DFT results

1. cubic Co₂MnGa (100) grown on monoclinic CuAl (001): r2SCAN+rVV10 work of separation 4.75 J m⁻², shortest distance across the interface 2.32 Å, ΔΦ (Co₂MnGa relative to CuAl) 0.37 eV